DFT results

- amorphous InGaZnO4 quenched at 270 K/ps, Zn atom (bonded to 4 O at 1.93 to 2.10 Å), quenched, defect-free, sample ID 4: HSE06 on r²SCAN geometries (remark: such values missed their lab check; a learned potential made the glass) C_Q (e²qQ/h) of ⁶⁷Zn 26.2 MHz